{"compound": "NdNaS₂", "space_group": "R3̄m", "method": "r²SCAN", "heat of formation [eV/atom]": -2.08}
{"compound": "titanium oxyfluoride", "space_group": "C2/m", "system": "window: 120 400", "method": "r²SCAN", "frequency of the most intense Raman mode in the 120–400 cm⁻¹ range [cm-1]": 253, "dS/dΩ of the strongest Raman line within 120–400 cm⁻¹ [10⁻⁹ per cm and steradian]": 59.7, "total Raman dS/dΩ (non-LO modes, 120–400 cm⁻¹) [10⁻⁹ per cm and steradian]": 185.9, "integrated intensity of the strongest Raman peak between 120 and 400 cm⁻¹ relative to the total above 50 cm⁻¹ (LO modes excluded) [%]": 2, "maximum phonon frequency ω_max at the Gamma point (no NAC) [cm-1]": 716}
{"compound": "ScBaKF₆", "space_group": "Imm2", "method": "r²SCAN", "ε_inf": 2.32, "minimum optical vibrational frequency [cm-1]": -156, "highest vibrational frequency [cm-1]": 524}
{"compound": "GaInS₃", "space_group": "Ama2", "method": "r²SCAN+rVV10, averaged at 300 K", "average hole effective mass [m_0]": 0.96}